{"compound": "interstitial H near the interface of SiO2 on 4H-SiC(11-20)", "system": "4.3 Å into the amorphous SiO2 from interface 1, bonded to 1 O at charge +1, bonded to 1 Si at charge -1", "method": "HSE", "remark": "one site in one model; a metastable level; its rebonding leaves an atom further out short of a bond; the H stays a proton, with its electrons on the stack's own atoms; not converged with the cell's size; this method missed its lab check; includes rebonding", "vertical transition level for charge 0 to +1 above the VBM of 4H-SiC [eV]": 1.28, "energy gained by relaxing the defect in charge state +1 from the geometry of charge state 0 [eV]": 1.43, "configuration coordinate displacement ΔQ for the +1/0 transition [amu^½ Å]": 5.3}